Calculated properties

Within CCSD(T)//ωB97X-D3(BJ), the reaction GeH$_3$I(g) + e⁻ → GeH$_3$⁺(g) + I⁻(g) + e⁻ (remark: not checked against measurements) is found to have a thermodynamic energy threshold E$_{thr}$ at 0 K of 7.82 eV. the gas-phase dissociative ionization e⁻ + Sn(OH)(dmap) → Sn(dmap) + OH⁺ + 2 e⁻ (dmap: 1-dimethylamino-2-propoxo) was studied in ωB97M-V//ωB97X-D3(BJ) (remark: not checked against measurements), where its thermodynamic energy threshold E$_{thr}$ at 0 K equals 17.14 eV. Within ωB97M-V//ωB97X-D3(BJ), the gas-phase dissociative electron attachment e⁻ + TeMeBr → TeMe + Br⁻ (remark: not checked against measurements) is found to have a thermodynamic energy threshold E$_{thr}$ at 0 K of -1.18 eV. Within ωB97M-V//ωB97X-D3(BJ), the gas-phase dissociative ionization e⁻ + SiH2(NHMe2) → SiH(NHMe2)⁺ + H + 2 e⁻ (remark: not checked against measurements) is found to have a thermodynamic energy threshold E$_{thr}$ at 0 K of 9.28 eV. the gas-phase reaction e + SiF$_3$(NiPr$_2$) → SiF$_2$(NiPr$_2$) + F⁺ + 2e was studied in PBE0-D3(BJ)//ωB97X-D3(BJ) (remark: not checked against measurements), where its thermodynamic energy threshold E$_{thr}$ at 0 K equals 24.16 eV. the gas-phase DEA process e⁻ + Ru(OAc) → Ru + OAc⁻ was studied in B2GP-PLYP-D3(BJ)//ωB97X-D3(BJ) (remark: not checked against measurements; an atom's spin-orbit lowering may be too small), where its thermodynamic energy threshold E$_{thr}$ at 0 K equals 0.45 eV. free-electron attachment to gas-phase Mo(N$_2$) producing the atomic molybdenum anion and neutral N$_2$ was studied in B2GP-PLYP-D3(BJ)//ωB97X-D3(BJ) (remark: not checked against measurements), where its thermodynamic energy threshold E$_{thr}$ at 0 K equals -0.55 eV. the gas-phase dissociative electron attachment e⁻ + TeHPh → TePh⁻ + H was studied in CCSD(T)//ωB97X-D3(BJ) (remark: not checked against measurements), where its thermodynamic energy threshold E$_{thr}$ at 0 K equals 0.54 eV. Within B2GP-PLYP-D3(BJ)//ωB97X-D3(BJ), the reaction GeH$_3$(SiH$_3$)(g) + e⁻ → GeH$_2$(SiH$_3$)⁺(g) + H⁻(g) + e⁻ (remark: not checked against measurements) is found to have a thermodynamic energy threshold E$_{thr}$ at 0 K of 10.31 eV. Within PBE0-D3(BJ)//ωB97X-D3(BJ), the gas-phase dissociative ionization e⁻ + Pt(PMe3) → Pt + PMe3⁺ + 2 e⁻ (remark: not checked against measurements; includes a large, rough spin-orbit shift; a ground state's spin is unsure) is found to have a thermodynamic energy threshold E$_{thr}$ at 0 K of 10.78 eV. Within CCSD(T)//ωB97X-D3(BJ), the dissociative attachment process e + PHF$_2$ → H + PF$_2$⁻ in the gas phase (remark: not checked against measurements) is found to have a thermodynamic energy threshold E$_{thr}$ at 0 K of 2.44 eV. the gas-phase ion-pair formation e⁻ + SnCl2(OMe) → SnCl(OMe)⁺ + Cl⁻ + e⁻ was studied in PBE0-D3(BJ)//ωB97X-D3(BJ) (remark: not checked against measurements), where its thermodynamic energy threshold E$_{thr}$ at 0 K equals 7.53 eV.